Computed values

Calculations on Ca2NaSbO (space group P4/mmm) with r²SCAN yield an average electron effective mass of 0.22 m₀.
With r2SCAN+rVV10, we obtain for Cs3Ge2Cl7 (space group I4/mmm) an average electron effective mass of 0.31 m₀.
Calculations on strontium selenate (space group Cmce) with r²SCAN yield an average electron effective mass of 0.57 m₀.
Calculations on V4Ni4SrBaO16 (space group I-4c2) with r2SCAN+U yield an average electron effective mass of 8.00 m₀.
With r²SCAN, we obtain for barium difluoride (space group P-62m) an average electron effective mass of 0.63 m₀.
Calculations on GaRuFeTa (space group F-43m) with r²SCAN yield an average electron effective mass of 1.00 m₀.
With r2SCAN+rVV10, we obtain for C22H22N6O4 (space group P-1) an average electron effective mass of 8.00 m₀.
Calculations on C24H40O2 (space group P-1) with r2SCAN+rVV10 yield an average electron effective mass of 9.40 m₀.